Crystal & Symmetry & Theory & Remark & Ca2Ga2O5–Ca2Al2O5 mixing energy (Ima2 endmembers as reference) [meV per atom] \\
\hline
Ca4AlGa3O10 & C2 & DFT-HSE06 & doubtful: it includes the strain energy of another functional's geometry & -3.855 \\